| crystal | space group | case | theory | remark | result |
|---|---|---|---|---|---|
| AlN (aluminium nitride) | - | hafnium replacing aluminum neighboring scandium replacing aluminum, most favourable atomic arrangement for each defect charge | r²SCAN | not checked against measurements | lowest eigenvalue of the elastic dipole tensor in charge state +1, with the Fermi level at the VBM (positive for lattice expansion) 18.2 eV; second-largest principal value of the elastic dipole tensor Pij at q = +1 with the Fermi level at the valence band edge (positive sign for expansion) 19.7 eV; largest eigenvalue of the defect force-dipole tensor at charge +1, with the Fermi level at the valence band edge (positive when the defect expands the lattice) 20.5 eV |
| 3-atom Mn cluster on a free-standing MoS₂ monolayer with 1/16 of the top-layer S atoms removed | - | most stable configuration found, no reaction with the surface | r2SCAN+rVV10 | this method missed its lab check; rests on an intact structure that is metastable against reacting with the surface; the flat form isn't level | energy released per atom on forming the adsorbed cluster from free gas-phase atoms (positive if exothermic) 2.45 eV |
| Ir(CH₂CHCH₂)(CO)(ads) → Ir(CO)(ads) + CH₂CHCH₂(ads) on Ir(100) | - | - | rev-vdW-DF2 | this method puts whole depositions too far uphill | ΔEr (each adsorbed species calculated separately) -0.03 eV |
| InGaZnO4 (R3m) with Ge on 4% of the Zn sites (4.9×10²⁰ cm⁻³) | - | crystal with Ga and Zn in separate layers, periodic array of neutral dopants, at the undoped r2SCAN lattice, no spin-orbit coupling | r²SCAN | not checked against measurements | v_doped/v_undoped (band velocity at the Fermi surface, supercell folding corrected) 1.04; Fermi-surface spectral weight of the unfolded band 96 %; relative Ge weight in the band's Fermi-surface states 0.8 %; replaced-atom character of the undoped band at the Fermi surface 0.3 % |
| interstitial hydrogen near the interface between Si₃N₄ and Si(111) | - | z = 0.6 Å into a-Si₃N₄ (z = 0 at interface 1), nearest bonded atoms 1 N at q = +1 and 1 Si at q = -1 | HSE | one site in one model; shallow levels aren't counted | q(EF = E_VBM), Si 1 e; equilibrium defect charge for the Fermi level at EC of Si -1 e |
| NbN (niobium(III) nitride) | P-6m2 | indium diffusing by the vacancy mechanism, substitutional on the Nb site, paired with V_Nb | PBEsol on r2SCAN geometries | not checked against measurements | solute–vacancy binding energy (positive = attractive) 0.46 eV |
| 4H-carborundum | - | vanadium replacing silicon neighboring a vacant carbon site, 4H polytype, charge -2, spin 1/2, on the hexagonal site of C and the quasi-cubic site of Si, about Cs symmetry, nucleus: C with 3 Si at 1.84 to 1.86 Å and 1 V at 2.26 Å, 2.26 Å from the atom with the most spin | DD-PBE0 on HSE06 geometries | - | isotropic ¹³C hyperfine coupling constant -17.3 MHz; ¹³C anisotropic hyperfine parameter b (A∥ = a + 2b) 0.83 MHz; ∫(ρ↑ − ρ↓) dV over the atom's Voronoi cell 0.004 electrons |
| interstitial H in amorphous In-Hf-Zn oxide (In:Hf:Zn = 3:1:2) | - | mean over sites | HSE06 + transition-state theory with r2SCAN prefactors | a learned potential made the glass; not checked against measurements; in r2SCAN it would probably ionise first at some sites | common logarithm of the jump frequency in s⁻¹, lowest-barrier step from H on a metal to a hydroxyl group, charge -1, 100 °C -0.2; common logarithm of the jump frequency in s⁻¹, lowest-barrier step from H on a metal to a hydroxyl group, charge -1, 250 °C 3.6; common logarithm of the jump frequency in s⁻¹, lowest-barrier step from H on a metal to a hydroxyl group, charge -1, 400 °C 5.7 |